Simulation summary

tetragonal Rh2YP2 in I4/mmm; DFT-r2SCAN; crystal density: 7.67 g cm⁻³; ΔE vs. competing phases: 69 meV per atom; crystal binding energy relative to isolated atoms: 5.54 eV per atom; density of states at the Fermi level: 0.43 per eV per atom